We ran PBEsol on Ta3WRu2 [Imma, No. 74] (remark: without LO-TO splitting) and found that its highest Γ-point phonon frequency is 210 cm^-1.
When the (101) surface of TiNb4Mo5 [P4/mmm] (12.5 Å film) is calculated with r2SCAN, the WF is 3.77 eV.
When an O substitutional on F in RuAgF6 [P-31c, No. 163] (x_O = 8.33%) is calculated with TM, the calculated widest band gap in the vicinity of the Fermi level is 1.703 eV and the calculated E_gap (HOMO-LUMO) is 0.341 eV.
We ran PBEsol on Y substituting for Sn in ilmenite-type ZnSnO3 [R-3] (1 in 8) and found that its total spin moment per cell is 1 μ_B and its largest local spin magnetic moment μ_spin is 0.087 μ_B.
When the (001) surface of YRuSn2 [Cmcm, No. 63] (thickness t = 11.0 Å) is calculated with r2SCAN, the mean nearest-neighbor separation is 2.755 angstrom, the distance between the top and bottom atomic planes of the slab is 10.36 angstrom and the shortest interatomic distance is 2.637 angstrom.
We ran MS-B86bl on a neutral Ag-on-Al antisite defect in ScAgCuAl [F-43m, No. 216] (32-atom simulation cell) and found that its density of states within about 0.4 eV of the Fermi energy is 0.428 states/eV per atom.
When La2Ir3Hg [R-3m, No. 166] is calculated with HSE06, the density of states within about 0.4 eV of the Fermi energy is 0.547 states/eV per atom.
When a neutral Sr vacancy defect in Sr3Rh2Cu [R-3c, No. 167] (24-atom simulation cell) is calculated with r2SCAN+rVV10, the density of states within about 0.4 eV of the Fermi energy is 0.521 states/eV per atom.
We ran PET-OMat-S (machine-learned potential) on a neutral Si vacancy defect in LaCu6Si2 [P4/mmm, No. 123] (36-atom host supercell, chemical potentials taken from the elemental phases) and found that its energy of formation is 2.00 eV.
We ran HSE06 on the (110) surface of Ni3AgAl4 [P4/mmm] (4.1 Å film) (remark: doubtful) and found that its density of states within about 0.2 eV of the Fermi energy is 0.332 states/eV per atom.
We ran r2SCAN on TiNb3Mo4 [Pmmm, No. 47] and found that its a-axis lattice constant is 3.208 angstrom, its b is 4.527 angstrom and its lattice constant c is 9.048 angstrom.
When the (100) surface of BeAg2SnS4 [I-4] (5.6 Å film) is calculated with HSE06, the calculated Eg^dir is 2.970 eV.
We ran HISS+SOC on the (010) surface of BaScCuTe3 [P21/m, No. 11] (thickness t = 8.5 Å) and found that its ionization energy is 5.24 eV.
We ran r2SCAN on Sr3IrN3 [P63/m, No. 176] and found that its a-axis lattice constant is 7.685 angstrom, its lattice constant c is 5.297 angstrom, its density is 6.094 g/cm^3, its mean nearest-neighbor separation is 2.215 angstrom and its shortest interatomic distance is 1.890 angstrom.
We ran HSE12 on Y5IrZn4 [P4/mmm, No. 123] and found that its density of states within about 0.2 eV of the Fermi energy is 0.544 states/eV per atom.
We ran r2SCAN on a Sn substitutional on As in filled skutterudite LaRu4As12 [Im-3, No. 204] (1/24 substitution) and found that its substitution energy is 1.16 eV.
We ran HSE12 on a Sr substitutional on Ba in BaIn4Ga3 [P4/mmm, No. 123] (1/4 substitution) and found that its density of states within about 0.4 eV of the Fermi energy is 0.271 states/eV per atom.
We ran r2SCAN on the (010) surface of WIrRh [P21/m, No. 11] (thickness t = 8.7 Å) and found that its WF is 5.12 eV.
When a P substitutional on Se in fischesserite Ag3AuSe2 (1/8 substitution) is calculated with r2SCAN, the a-axis lattice constant is 9.987 angstrom, the average of the 7 shortest interatomic distances from the doping site is 2.592 angstrom and the relative change in mean atomic volume is -1.384 %.
When the (11-20) surface of Ru2Ni2Cu3 [R3m, No. 160] (thickness t = 3.9 Å) is calculated with HSE06, the density of states within about 0.2 eV of the Fermi energy is 0.329 states/eV per atom and the spin polarization ratio near the Fermi energy is -25.17 %.
We ran BEEF-vdW on VOF2 [Imm2, No. 44] and found that its volume per atom is 13.2 A^3/atom.
We ran PBEsol on MgAg3In3 [R-3, No. 148] and found that its volume per atom is 21.6 A^3/atom.
When the (11-20) surface of RaCd2Sb2 [P-3m1, No. 164] (thickness t = 12.0 Å) is calculated with HSE06, the E_surf is 0.42 J/m^2.
When a Mn substitutional on Ti in L12 TiPd3 [Pm-3m, No. 221] (1/8 substitution) is calculated with r2SCAN, the density of states within about 0.4 eV of the Fermi energy is 0.279 states/eV per atom, the spin polarization ratio near the Fermi energy is 1.34 %, the total spin moment per cell is 4.683 μ_B and the largest local spin magnetic moment μ_spin is 4.384 μ_B.
When the (110) surface of La2NSeF [C2/m, No. 12] (thickness t = 11.4 Å) is calculated with HISS, the calculated Eg^dir is 3.406 eV.
We ran r2SCAN on the (110) surface of Hf5MoRu4 [P4/mmm, No. 123] (thickness t = 4.5 Å) and found that its density of states within about 0.2 eV of the Fermi energy is 0.684 states/eV per atom.
We ran r2SCAN on the (010) surface of Pb5S3Te2 [R-3m] (6.5 Å film) and found that its E_surf is 0.52 J/m^2.
When the (110) surface of LaNi3Zn2 [Cmcm, No. 63] (thickness t = 6.1 Å) is calculated with vdW-DF3-opt2 (remark: doubtful: it includes the strain energy of another functional's geometry), the E_surf is 1.44 J/m^2.
When Ru3Co2RhAl6 [Cmmm, No. 65] is calculated with AM05, the ΔHf is -0.69 eV per atom.
When a film with its surfaces parallel to the (110) planes of SrLa2 (ca. 8 Å thick, outermost strontium exchanged for calcium) is calculated with HSE06, the WF is 2.84 eV.
When a neutral As-on-In antisite defect (site 2 of 4) in In4GaAl2As7 [R3m, No. 160] (42-atom simulation cell) is calculated with r2SCAN, the calculated E_gap (HOMO-LUMO) is 0.185 eV.
We ran HSE06 on the (010) surface of RuAsSe [P21/c] (9.1 Å film) (remark: doubtful: it includes the strain energy of another functional's geometry) and found that its E_surf is 1.23 J/m^2.